First-principles data

[DFT (PBE)] CaMnSSe in Cm, uniaxial strain ε = +1.6% along [100]: largest spin moment on one atom = 4.650 μB
[rev-vdW-DF2] ordered SnS0.5Se0.5 in Pmn21, uniaxial strain ε = +0.5% along [001]: longest distance from S to its first shell of neighbours = 2.710 Å, mean transverse strain = -0.169 %
[DFT (PBEsol)] Ni-Fe compound NiFe2 in Fm-3m: volume = 13.1 Å³ per atom
[PBE+D4] aluminum selenide in R3, +2.25% (0001) biaxial strain: hole mass (harmonic mean over directions) = 1.303 m_e, energy relative to the unstrained cell = 7.168 meV/atom, mean in-plane stress, positive in tension = 2.010 GPa
[HSE06@PBE] ordered W0.5Mo0.5Te2 in P-6m2: computed smallest direct gap = 1.444 eV
[PET-OMat-S (machine-learned potential)] indium aluminum arsenide (In2AlAs3) in Imm2, cell parameters taken from In2GaAs3 (remark: without LO-TO splitting): top optical phonon = 324 cm⁻¹
[PET-OMat-S (machine-learned potential)] Zn4As2S in P4/mmm: volume = 19.9 Å³ per atom
[PET-MAD-S 1.6 (machine-learned potential)] tin hafnium nitride (SnHf2N4) in Imma: shear modulus (Hill average) = 92.31 GPa, Young's modulus (Hill average) = 240.1 GPa, Poisson's ratio (Hill average) = 0.301, longitudinal speed of sound in a polycrystal = 5.803 km/s, transverse speed of sound in a polycrystal = 3.098 km/s, elastic Debye temperature = 436.9 K